Calculated properties

Ag4Au3Cd4 (space group Immm) was studied in r2SCAN, with independent particles, where its Im(ñ) of the film at 248 nm equals 1.57 and its 248 nm refractive index (RI) of the film equals 1.05.